DFT results

Within r2SCAN+rVV10, Ta2RhSe6 (space group C2/m, monoclinic) is found to have a D(EF) of 0.27 per eV per atom.